r²SCAN with semicore states gives an O atom (bonded to 1 In, 1 Ga and 2 Zn at 1.89 to 2.23 Å) in amorphous InGaZnO4 (cooled at 3 K/ps) (defect-free, quenched sample 1) (remark: such values missed their lab check; a learned potential made the glass) a quadrupole coupling C_Q of ¹⁷O of -2.03 MHz.

r²SCAN with semicore states predicts that an O atom (bonded to 2 In, 2 Ga and 1 Zn at 1.97 to 2.45 Å) in non-crystalline In–Ga–Zn oxide with [In]:[Ga]:[Zn] = 2:1:1 (pristine, quenched model 4) (remark: such values missed their lab check; a learned potential made the glass; the sign means little, as η is near 1) has a quadrupole coupling C_Q of ¹⁷O of 2.82 MHz.

LAK on r²SCAN geometries gives an O atom (bonded to 2 In and 2 Ga; to 1 In and 2 Ga without the defect; 2.58 Å from the defect) at interstitial H (charge -1; as H on metal; nearest metals Ga at 1.6 Å, Ga at 2.4 Å, Ga at 2.7 Å, Ga at 2.8 Å and Zn at 3.4 Å) in non-crystalline In–Ga–Zn oxide with [In]:[Ga]:[Zn] = 1:2:1 (remark: such values missed their lab check; a learned potential made the glass; usually not the lowest form at this charge) a quadrupole coupling C_Q of ¹⁷O of -3.55 MHz.

HSE06 on r²SCAN geometries gives an O atom (bonded to 3 Zn; 3.59 Å from the defect) at an O vacancy holding one H (charge +1; as H on metal; the missing O was bonded to 2 Ga and 1 Zn; nearest metals Ga at 1.8 Å, Zn at 2.3 Å, Ga at 2.3 Å, Zn at 3.1 Å and Ga at 3.1 Å) in amorphous In-Ga-Zn oxide (In:Ga:Zn = 1:3:6) (remark: such values missed their lab check; a learned potential made the glass) a quadrupole coupling C_Q of ¹⁷O of 4.68 MHz.